First-principles data

Task: estimate the mBJ result for Hf2ZrGeO8 (Amm2).
Answer: m_e* 0.84 mₑ